Crystal; Case; Method; Remark; Trace of the relaxation volume tensor [Å3]
α-Ti; gold substitutional adjacent to the vacancy, at the global minimum of its migration energy profile; DFT (PBEsol); "a rival form or path lies close; this method missed its lab check"; -8.3